Calculated properties

A manganese atom occupying a vanadium lattice site in trigonal V2PdAuS4 in No. 164 (1 in 8) was studied in GGA-PBEsol, where its substitution energy E_sub equals 1.31 eV. Mg2Cd3S4Se in R3m was studied in GGA-PBEsol, where its formation enthalpy equals -0.92 eV per atom. Within r²SCAN+rVV10, a neutral cobalt-site vacancy (14-fold site) in orthorhombic MnCo3Ga2 in No. 65 (24-atom cell) is found to have a density of states N(E) averaged over approximately E_F ± 0.4 eV of 0.597 states/eV per atom, a spin polarization near E_F of -8.55 %, a total spin moment m_s of the cell of 23.11 μ_B and a highest spin moment of any atom of 3.527 μ_B. Within optB88-vdW, a neutral antimony interstitial in tetragonal Sr2YRh4Sb3 in No. 115 (30-atom cell) is found to have a density of states N(E) averaged over approximately E_F ± 0.4 eV of 0.620 states/eV per atom. monoclinic Tc2P3 in No. 12 was studied in MACE-MPA-0 (machine-learned potential), where its formation enthalpy equals -0.55 eV per atom. hexagonal Sc3RuCoAl3Ga in No. 174 was studied in LDA, where its density of states N(E) averaged over approximately E_F ± 0.4 eV equals 0.591 states/eV per atom. A neutral indium-on-gold antisite in tetragonal Au2In3Sn in No. 115 (24-atom cell) was studied in r²SCAN+rVV10, where its density of states N(E) averaged over approximately E_F ± 0.4 eV equals 0.330 states/eV per atom. A nitrogen atom occupying an oxygen lattice site (5-fold site) in cubic Ca6TiO8 in No. 225 (6.25% N) was studied in HSE, where its total spin moment m_s of the cell equals 1 μ_B.